Simulation summary

Pt3AgB in C2/m was studied in r2SCAN meta-GGA, where its plasma frequency equals 5.30 eV, its Fermi velocity vF (rms) equals 6.85 ×10⁵ m/s, its ρλ equals 13.2 ×10⁻¹⁶ Ω m², its ħω_p,min equals 5.02 eV, its maximum Drude plasma frequency equals 5.72 eV and its ρ0λ along the best axis equals 11.5 ×10⁻¹⁶ Ω m².